r2SCAN run on CsGdMo2O8 [P2/c], at 300 K finished: lattice thermal conductivity = 1.1 W/(m K), isotopically pure lattice thermal conductivity = 1.1 W/(m K), lattice thermal conductivity in 100 nm grains = 1.0 W/(m K), lattice thermal diffusivity = 0.56 mm²/s, isochoric heat capacity = 1.92 MJ/(m³ K), heat capacity weighted anharmonic linewidth percent of frequency = 3.6